Calculated properties

Task: estimate the r2SCAN+rVV10 result for a freestanding Hf0.5Zr0.5O2 membrane with (011) faces and 8 cation layers, derived from the monoclinic P21/c polymorph (alternating Hf/Zr layers, 1 × (3 O → 2 N) substitution per face per 38 Å² cell) (remark: not checked against measurements).
Answer: average bond length in cation layer 7 from the surface with the higher vacuum level 2.140 angstrom and average bond length in cation layer 8 from the surface with the higher vacuum level 2.060 angstrom